aqueous Si–Ge oxidation reaction between H<sub>2</sub>SO<sub>5</sub> and the SiH<sub>3</sub>–GeH<sub>3</sub> molecular cluster model of SiGe, extra explicit H2O: 3, etchant: 1 M and preassociated, oxidation: single-step by ωB97M-V/C-PCM//B3LYP-D4 (remark: this method missed its lab check) → Gibbs free energy of association of the separated reactants into the reactant complex at 25 °C 32.6 kJ mol⁻¹, ΔG‡ (separated-reactant reference), Si-O and Ge-O formation with Si-Ge and O-O rupture and 2 H transfers, 25 °C 153.5 kJ mol⁻¹, ΔG of the product complex vs. separated reactants (25 °C) -416.4 kJ mol⁻¹
the gas-phase protolysis Al(CH3)3 + (CH3)3CNH2 → Al((CH3)3CNH)(CH3)2 + CH4 by ωB97X-D3(BJ) → ΔS of reaction at 1 bar and 298 K -40.1 J/(mol K)
otherwise clean Si<sub>0.5</sub>Ge<sub>0.5</sub>(001)-(2×1) strained to the Si lattice constant (−2.0%), reaction SbH* → Sb* + H* (decomposition of an adsorbed fragment; the group's H moves to a surface Si atom that is two bonds from its site) bridging the two atoms of one dimer (Si and Si), 2.36 nm² surface cell by HSE06-D3(BJ)//r2SCAN+rVV10 (remark: not checked against measurements; one random arrangement of the alloy) → energy change of the reaction -0.12 eV, E<sub>rxn</sub> to the product, at the best site located -0.26 eV
Si2N2O (Cmc21), C on N's site next to N on O's site, in its lowest form at each charge by hybrid DFT (HSE06) (remark: the supercell may bias an open shell's anisotropy; not checked against measurements) → minimum eigenvalue of the elastic dipole tensor P(q = +1), electron chemical potential at the VBM (positive for a defect that expands the host) -20.4 eV, middle of the three eigenvalues of the elastic dipole P, charge state q = +1, Fermi level pinned at the VBM, P > 0 for expansion -0.6 eV, largest principal elastic dipole component, q = +1, Fermi level referenced to and set at the VBM (positive sign for lattice dilation) 9.7 eV
bare Ru(0001), band of the W-C stretch of C bonded to O, Ru and W (mixed with the skeletal bend at C bonded to O and W; skeletal bend at W bonded to four C and four Ru; 2 modes per cell) at the reacting site after the step W(CO)5* → W(CO)4* + CO* (earlier: W(CO)6 dissociates at its bond to CO), 1.0 nm² cell by rev-vdW-DF2 (remark: such values missed their lab check in r2SCAN+rVV10; the product may have lower forms) → intensity-weighted centroid of the harmonic frequencies 460 cm⁻¹
gaseous GeH2(OCH3)2 by ωB97X-D3(BJ) → electric dipole moment 0.17 D
SiH<sub>2</sub>Cl<sub>2</sub> adsorbed on the Ru/Si-terminated (110) facet of RuSi with CsCl-type structure at an Cl precoverage of 7.2 per nm², surface cell area 0.97 nm² by r2SCAN+rVV10//rev-vdW-DF2 (remark: a rough estimate, and no saddle) → energy barrier for the molecule to penetrate the adlayer, relative to the gas phase 0.12 eV
SiHF* → SiF* + H* on Co/Si-terminated CoSi<sub>2</sub>(110) by rev-vdW-DF2 (remark: not checked against measurements) → surface reaction energy ΔE, each adsorbate in its own cell -0.45 eV
rhenium (Re) (P6<sub>3</sub>/mmc), one carbon atom captured by a single vacancy, carbon uptake from CH<sub>4</sub> with H<sub>2</sub> evolution, at a site bordered by 5 Re, counting the cost of creating the vacancy by PBEsol on rescaled r2SCAN geometries (remark: not checked against measurements) → solution energy without ZPE correction 4.39 eV, E<sub>sol</sub> incl. r2SCAN ZPE 3.85 eV
monoclinic gallia, substitutional Mg on the Ga site complexed with substitutional Cl on the O site, most favourable atomic arrangement for each defect charge by hybrid DFT (HSE06) (remark: not checked against measurements) → lowest eigenvalue of the elastic dipole tensor in charge state 0 (positive for lattice expansion) 11.6 eV, P<sub>2</sub> (q = 0), elastic dipole tensor eigenvalue with P<sub>1</sub> ≤ P<sub>2</sub> ≤ P<sub>3</sub> (positive for expansion) 13.0 eV, highest principal component of the elastic dipole tensor, P<sub>max</sub> (charge state 0, positive for expansion of the host) 16.8 eV
amorphous ZrO<sub>2</sub> film with TiN(001) top and bottom electrodes and 5.2 × 10¹⁴ cm⁻² of extra oxygen, Zr atom (bonded to 6 O at 2.08 to 2.25 Å and 1 N at 2.72 Å; 1.9 Å from the defect's centre; 2.7 Å into the amorphous ZrO2 from the electrode's outer plane) at an O vacancy (2.0 Å into the amorphous ZrO2 from the electrode's outer plane) in a stack by LAK ΔSCF on r2SCAN geometries (remark: atoms' shifts narrowly missed their lab check; one small model of the interface; includes a wider rearrangement of the stack; atoms move off their sites; the defect has rebonded away from its first site; a final state screened by an electron from the metal, up to 1 eV under the poorly screened one; without the defect, a final state screened by an electron from the metal, up to 1 eV under the poorly screened one) → ΔE<sub>B</sub>(Zr 3d) relative to the same atom in the defect-free system 0.05 eV
SiH<sub>3</sub> on Si-terminated tetragonal MoSi<sub>2</sub>(112) with 1.8 C<sub>6</sub>H<sub>6</sub> nm⁻² preadsorbed, surface cell area 1.65 nm² by RPBE//rev-vdW-DF2 (remark: the same calculation in rev-vdW-DF2 missed its lab check on clean surfaces; an adsorbed state may be short-lived) → formation energy relative to SiH<sub>4</sub>(g) and H<sub>2</sub>(g) -0.18 eV
alpha-Al2O3 (R-3c), interstitial Pt, net spin 1 μB at charge -1 and 0 μB at charge -2, in a metastable form at charge -1 by hybrid DFT (HSE06) (remark: one charge is never the lowest (negative U); one vibration describes it poorly; such barriers missed their lab check, and real ones can be far lower) → classical electron capture barrier at charge -1 from the configuration coordinate diagram 0.34 eV, E<sub>b</sub> (Marcus), electron capture, q = -1 0.27 eV, Marcus barrier height for hole trapping at the defect with charge -2 0.64 eV
boron nitride (BN) (F-43m), B self-interstitial, total magnetization (μB): 1 for q = +2, 0 for q = +1 by DFT (r2SCAN) (remark: one charge is never the lowest (negative U); one vibration describes it poorly; such barriers missed their lab check, and real ones can be far lower) → classical barrier to hole trapping by the defect in charge state +1, from configuration-coordinate curves 0.12 eV
AlSb (F-43m) with Mg replacing 1.56% of the Al atoms (2.7×10²⁰ cm⁻³), ordered doping with neutral centers, lattice parameters constrained to undoped r2SCAN+rVV10 values, excluding spin-orbit coupling by DFT (r2SCAN) (remark: not checked against measurements) → ε<sub>v</sub> − ε<sub>F</sub> 0.105 eV, CBM position above E<sub>F</sub> 1.552 eV
clean (100) surface of germanium with p(2×2) ordering of buckled dimers, Cl atom (in Cl3Ti; bonded to Ti, and to Ge of the surface) of the adsorbed product of the step TiCl4 → TiCl3* + Cl*, areal coverage of 0.78 per square nanometer by r2SCAN ΔSCF on r2SCAN+rVV10 geometries (remark: its lab check passed, but had no case like this; the product may have lower forms) → binding energy E<sub>b</sub> of the chlorine 2p3/2 level with respect to the vacuum level of the surface without adsorbates (calibrated to one measured line) 204.03 eV
a Si dangling bond (backed by three Si) near the interface of Al2O3 on Si(001), 0.5 Å into the Si from interface 2, the lower (001) face of Si against Al2O3, total charge 0, reaction: Si-F + H2O → Si-OH + HF by HISS (remark: one path at one site in one model; an end point may not be fully relaxed; more than one step, with one saddle converged; not checked against measurements) → transition-state energy E<sub>TS</sub> referenced to the isolated neutral passivated dangling bond and H<sub>2</sub>O(g) 1.30 eV
a single Co adatom on two layers of pseudomorphic Ni on Cu(111) by transition-state theory on PBEsol (remark: not checked against measurements; the added element's arrangement is assumed; only a scale, as the barrier is under 3 kT) → rate constant k<sub>hop</sub>(250 °C) per path, easiest direction 1.7e+11 s⁻¹, rate constant k<sub>hop</sub>(400 °C) per path, easiest direction 3.3e+11 s⁻¹
alpha-quartz germanium oxide, substitutional F on the O site complexed with substitutional Al on the Ge site, charge +1, spin 1/2, about C1 symmetry, nucleus: Al with 3 O at 1.68 to 1.82 Å and 1 F at 1.77 Å, part of the defect, 1.82 Å from the atom with the most spin by PBEsol on HSE06 geometries (remark: HSE06, which gave the structure, may spread the hole too far; the isotropic part lacks core polarization) → a<sub>iso</sub>(²⁷Al) -26.7 MHz, ²⁷Al dipolar hyperfine coupling b (A<sub>∥</sub> = a<sub>iso</sub> + 2b) 0.46 MHz
elemental silicon (Si), O at an interstitial site complexed with a substitutional Al atom, total magnetization (μB): 1 for q = 0, 0 for q = -1 by DFT (r2SCAN) (remark: one charge is never the lowest (negative U); this method missed its lab check) → acceptor ionization energy (0/-) 0.05 eV, trap depth E<sub>c</sub> − E<sub>t</sub> (0/-) 0.73 eV
Si<sub>3</sub>H<sub>8</sub>(ads) → SiH<sub>3</sub>SiHSiH<sub>3</sub>(ads) + H(ads) on iPr-dad-precovered (0.6 nm⁻²) Co/Si-terminated CoSi(100), 1.56 nm² cell, iPr-dad: 1,4-diisopropyl-1,4-diazabutadiene by rev-vdW-DF2 (remark: not checked against measurements; an adsorbate has partly split; an adsorbed state may be short-lived; it may split as it lands) → surface reaction energy ΔE, each adsorbate in its own cell -0.64 eV
4H-carborundum (P6<sub>3</sub>mc), H at an interstitial site complexed with substitutional Be on the Si site, 4H polytype, charge -1, on the Si site with 4 C at 1.89 to 1.90 Å, atom: Be with 1 H at 1.57 Å and 3 C at 1.79 to 1.80 Å, part of the defect by PBEsol ΔSCF on r2SCAN geometries (remark: such values missed their lab check, which had only other elements) → Be 1s binding energy minus that of beryllium substituting for silicon in charge state -2 0.93 eV
amorphous InGa<sub>3</sub>Zn<sub>2</sub>O<sub>8</sub> capped with amorphous HfO<sub>2</sub>, O atom (bonded to 1 Ga at 1.86 Å, 1 Hf at 2.08 Å and 1 In at 2.12 Å; 2.1 Å from the defect's centre; 1.8 Å into the amorphous InGa3Zn2O8 from the interface) at a Ga vacancy with added 3 H (charge +3; spin moment 1 μB; 2.4 Å into the amorphous InGa3Zn2O8 from the interface) in a stack by r2SCAN ΔSCF on HSE06 geometries (remark: atoms' shifts narrowly missed their lab check; one small model of the interface; the mean of any spin-split line; includes a wider rearrangement of the stack; an unsure alignment; atoms move off their sites) → ΔE<sub>B</sub>(O 1s) relative to the same atom in the defect-free system 0.71 eV
gallium monophosphide (GaP) (F-43m), In-on-Ga substitution at the P-core perfect 60° dislocation, Burgers vector 1/2⟨110⟩, line along ⟨110⟩, glide plane (111), core structure: glide set, with a 5/7 ring and a single period, one defect per 15.4 Å of line by DFT (r2SCAN) → shortest bond length of In at the dislocation core in the 0 charge state 2.53 angstrom, Löwdin atomic charge of In at the dislocation core (defect charge state 0) 0.34 e, distance from the dislocation core center to the most stable site, q = 0 3.8 angstrom, excess Voronoi cell volume in the defect-free core at its preferred segregation site (charge state 0) 10.9 %